DFT results

We ran r2SCAN on Ba3CaAl8 (R3m, No. 160) and found that its average Bader volume per Ba atom is 26.2 Å^3, its average Bader volume per Ca atom is 15.6 Å^3 and its average Bader volume per Al atom is 25.1 Å^3.